Calculated properties

formula, symmetry, system, theory, relaxation volume Ω_rel in the bulk-like region distant from the fault [Å3]
SiC, P63mc, "O on Si's site at the stacking fault (4,1) on (0001), 4H polytype, Zhdanov numbers counted towards the Si face, charge 0", r²SCAN (VASP), -0.1